DFT results

Compound & Space group & Case & Functional & Remark & γ$_{surf}$ [J/m²] \\
\hline
Sc$_2$MgGe$_2$ & P4/mbm, No. 127 & (310)-oriented surface & r²SCAN & - & 1.32 \\
AlPO$_4$ & I$\bar{4}$, No. 82 & (100)-oriented surface & r²SCAN & - & 1.19 \\
Ca2AlNbO6 & P21/c & (010) surface & r²SCAN & - & 1.42 \\
Bi$_4$Te$_3$Se$_3$ & R3m, No. 160 & (0001)-oriented surface & r2SCAN+rVV10 & - & 0.16 \\
Ga$_2$SiTe & I$\bar{4}$2d, No. 122 & (112)-oriented surface & r2SCAN+rVV10 & may be polar & 0.91 \\
Zr2CuGe4 & Cmcm & (010) surface & r²SCAN & - & 1.35 \\
MgHg3Te4 & P-43m & (110) surface & r²SCAN & - & 0.20 \\
HfTa2 & P63/mmc & (10-12) surface & r²SCAN & - & 2.30 \\
Ca2PtO4 & Cmmm & (201) surface & r²SCAN & - & 0.95 \\
ScAg3 & Pmmn & (100) surface & r²SCAN & - & 1.18 \\
CaCu$_2$O$_2$ & Pnma, No. 62 & (010)-oriented surface & r²SCAN & - & 0.84 \\
CuSi$_2$P$_3$ & Cc, No. 9 & (010)-oriented surface & r2SCAN+rVV10 & - & 1.09 \\
PbSn4Te5 & I4/mmm & (112) surface & r2SCAN+rVV10 & - & 0.34 \\
NiCr$_2$Te$_4$ & Fd$\bar{3}$m, No. 227 & (111)-oriented surface & r²SCAN & - & 0.46 \\
Ta$_{12}$WO$_{33}$ & C2, No. 5 & (110)-oriented surface & r2SCAN+rVV10 & - & 1.22 \\
MnPt$_6$Cu & Fm$\bar{3}$m, No. 225 & (111)-oriented surface & r²SCAN & - & 1.66 \\
half-Heusler ScPtSb & - & (331)-oriented surface & r²SCAN & may be polar & 1.49 \\
SnGe$_2$O$_6$ & P4$_2$/mnm, No. 136 & (101)-oriented surface & r²SCAN & - & 0.96 \\
BeZnGe$_2$As$_4$ & I$\bar{4}$, No. 82 & (211)-oriented surface & r²SCAN & - & 0.90 \\
spinel CuInSnS$_4$ & Imma, No. 74 & (110)-oriented surface & r²SCAN & may be polar & 0.51 \\
TbMgPd & P$\bar{6}$2m, No. 189 & (11$\bar{2}$0)-oriented surface & r²SCAN & - & 1.07 \\
Ca$_3$Ga$_2$P$_4$ & C2/c, No. 15 & (100)-oriented surface & r2SCAN+rVV10 & - & 0.83 \\
W-phase YMgZn$_2$ & - & (331)-oriented surface & r²SCAN & - & 1.29 \\
Ba$_4$In$_2$Te$_2$S$_5$ & P4/mbm, No. 127 & (110)-oriented surface & r2SCAN+rVV10 & - & 0.67 \\